{"compound": "gaseous ZrCl3(NHMe)", "system": "name: trichloro(methylamido)zirconium", "method": "G0W0@ωB97X-D3(BJ)//ωB97X-D3(BJ)", "remark": "not checked against measurements", "E_B of occupied level 1 (numbered from the HOMO, degenerate levels grouped) [eV]": 10.1, "E_B of occupied level 2 (numbered from the HOMO, degenerate levels grouped) [eV]": 11.6, "E_B of occupied level 3 (numbered from the HOMO, degenerate levels grouped) [eV]": 11.9, "E_B of occupied level 4 (numbered from the HOMO, degenerate levels grouped) [eV]": 12.1, "E_B of occupied level 5 (numbered from the HOMO, degenerate levels grouped) [eV]": 12.4, "E_B of occupied level 6 (numbered from the HOMO, degenerate levels grouped) [eV]": 12.9}
{"compound": "Cl-covered GaN(0001) having three Cl atoms for each four uppermost Ga", "system": "ligand transfer Cl* + Zn(C2H5)2 → C2H5* + ZnCl(C2H5), which hands C2H5 to a top Ga atom (originally bonded to 3 N and 2 Cl), 1.05 nm² cell", "method": "transition-state theory on r²SCAN+rVV10", "remark": "this method missed its lab check on barriers; the polar slab has an unscreened field", "log10 of the rate constant of crossing the barrier in s⁻¹ from the start of the path, 150 °C": 1.1, "log10 of the rate constant of crossing the barrier in s⁻¹ from the start of the path, 250 °C": 2.9, "log10 of the rate constant of crossing the barrier in s⁻¹ from the start of the path, 350 °C": 4.2}
{"compound": "near-interface carbon interstitial in Al2O3/4H-SiC(0001)", "system": "1.0 Å into the amorphous Al2O3 from interface 1, the Si face, (0001), of 4H-SiC against Al2O3, bonded to 1 O + 1 Si at charge +2, bonded to 1 Al + 1 H + 1 O + 1 Si at charge -2", "method": "HSE06 hybrid DFT", "remark": "one site in one model", "M_tot (spin) for charge state +1 [μB]": 1, "minimum bond length at the C atom (C–O bond), charge state +1 [Å]": 1.169, "atomic charge of C in the intrinsic atomic orbital basis, charge state +1 [e]": 0.05, "Hirshfeld spin population of the most spin-polarized atom, C, charge state +1 [μB]": 0.35}
{"compound": "Ti", "space_group": "P6_3/mmc, No. 194", "system": "Fe hopping between interstitial positions", "method": "r2SCAN meta-GGA", "remark": "not checked against measurements", "solution energy at the highest saddle point, relative to bulk Fe [eV]": 1.79}
{"compound": "α-cristobalite SiO2(101) at a hydroxyl coverage of 4.9 nm⁻² (one OH per silanol Si)", "system": "reaction O-W(NtBu)2(NMe2)* + NH2 → O-W(NtBu)2(NMeCH2)* + NH3 (hydrogen abstraction by a radical; following O-H* + W(NtBu)2(NMe2)2 → O-W(NtBu)2(NMe2)* + HNMe2; the grafted W is bonded to one O of the surface), 1.63 nm² cell", "method": "r²SCAN+rVV10", "remark": "no other adsorption site was searched", "ZPE contribution to the adsorption energy of the intact reactant [eV]": 0.04}
{"compound": "Ir-site Si at the commensurate IrAl(110)/TaN(0001) heterointerface, with TaN in the WC structure type and Ta-terminated", "system": "substituting on the most open Ir site, one solute atom per 1.14 nm², matched at 9:16 surface cells, rotated by 5.9°, TaN strained by -0.4% and -4.2%", "method": "r2SCAN meta-GGA", "remark": "not checked against measurements; an idealized interface, with no sites tried inside the TaN", "segregation energy relative to a substitutional site in bulk IrAl (negative = favorable segregation) [eV]": -1.29}
{"compound": "YMg2Cu9", "space_group": "P6_3/mmc, No. 194", "system": "r2SCAN structure", "method": "r²SCAN + spin-orbit coupling + Boltzmann transport with a constant relaxation time", "remark": "the same calculation in r2SCAN missed its lab check on Hall coefficients for a constant mean free path; so anisotropic that a polycrystal's value can lie far from the mean", "ordinary R_H at 295 K (H ∥ a, low-field limit, negative if electron-like) [×10⁻¹⁰ m³/C]": 2.62, "ordinary weak-field Hall coefficient at 295 K with the field along the c axis (negative for electron-like carriers) [×10⁻¹⁰ m³/C]": -1.67, "direction-averaged ordinary low-field Hall coefficient R_H at 295 K (negative for electrons) [×10⁻¹⁰ m³/C]": 1.19}
{"compound": "sphalerite-structure GaN:(Be,Ge) with 4.17 at.% Be and 4.17 at.% Ge relative to all cations", "system": "stress-free, one quasi-random Ga44Be2Ge2N48 cell", "method": "r²SCAN+rVV10", "effective coordination number of gallium": 4.0, "mean bond length around Ga [Å]": 1.942, "effective coordination number of germanium": 4.0, "mean bond length around Ge [Å]": 1.875, "effective coordination number of beryllium": 3.9, "mean bond length around Be [Å]": 1.816}